The initial uptake of tetrakis(dimethylamido)hafnium after the inhibitor chlorotrimethylsilane (100 Pa; a full layer wherever it stays) on bare W(110) versus amorphous HfO2 with 6.7 OH per nm² (precursor at 10 Pa) was studied in transition-state theory on rev-vdW-DF2//r2SCAN+rVV10 (no better than guessing on published processes) (remark: this method missed its lab check on sticking probabilities; first steps on ideal surfaces, not a film's selectivity; one patch of a glass that a learned potential made; this approach missed its lab check on selectivity; uptake on HfO2 is rough; uptake on W(110) may be too high), where its orders of magnitude by which uptake on W(110) is faster than on HfO2 at 150 °C equals -11.2 and its orders of magnitude by which uptake on W(110) is faster than on HfO2 at 250 °C equals -11.1.